AgMg2AlSe4 in I-42m was studied in LDA, where its volume per atom equals 24.3 Å^3/atom.

Within r²SCAN, SrB₂PtO₆ in R3̄ is found to have a volume per atom of 11.5 Å^3/atom.

Within PET-MAD-S 1.6+D3(BJ) (machine-learned potential), ZnGa₂SiN₄ in I4̄2m is found to have a volume per atom of 10.7 Å^3/atom.

HfNb₂N in P4/nmm was studied in r²SCAN+SOC, where its volume per atom equals 15.1 Å^3/atom.

Within r²SCAN+D3(BJ), SrAu₂Te₂ in P3̄m1 is found to have a volume per atom of 29.4 Å^3/atom.

Within SG4, Mg4NbS3O2 in Cm is found to have a volume per atom of 14.2 Å^3/atom.

Within r²SCAN, K5CuSb2 in R-3m is found to have a volume per atom of 35.8 Å^3/atom.

Within PET-OMAD-S (machine-learned potential), HgZnSn2As4 in I-4 is found to have a volume per atom of 26.5 Å^3/atom.

Within HSE, PbGeP₂ in I4̄2d is found to have a volume per atom of 23.8 Å^3/atom.

LaAg₂In₂ in Fmmm was studied in r²SCAN, where its volume per atom equals 24.7 Å^3/atom.

AgSbS in Pmn2₁ was studied in HSE, where its volume per atom equals 23.3 Å^3/atom.

BAl₃N₃P in Amm2 was studied in GGA-PBEsol, where its volume per atom equals 11.1 Å^3/atom.

Within AM05, Hg₄SSe₂Te in R3m is found to have a volume per atom of 29.8 Å^3/atom.

Within r²SCAN+rVV10, LaPb₂ in I4₁/amd is found to have a volume per atom of 33.2 Å^3/atom.

Ti₃NbAl₄ in C2/m was studied in HSE, where its volume per atom equals 16.1 Å^3/atom.

Au₂SnInSb in P3m1 was studied in HSE (remark: doubtful: it relaxed to a cell whose proportions differ from the given one's by over 8%), where its volume per atom equals 24.5 Å^3/atom.